Simulation summary

wurtzite BeO (No. 186), N incorporated on the O sublattice (NO), neutral, 1 unpaired electron; DFT (r2SCAN); distance from N to Be (the 3 nearest Be): 1.64 Å; stretching force constant between N and Be (the 3 nearest Be): 8.9 eV/Å²; distance from N to Be (the 4th nearest Be): 1.92 Å; stretching force constant between N and Be (the 4th nearest Be): 0.4 eV/Å²